First-principles data

ordered AlSe0.25S0.75 (space group Cm); rVV10; min. optical phonon freq. at Γ (imag. as negative): 78.36 cm-1
K2InCl5 (space group C2), constrained to the K2InBr5 lattice; HSE06; min. optical phonon freq. at Γ (imag. as negative): 37.95 cm-1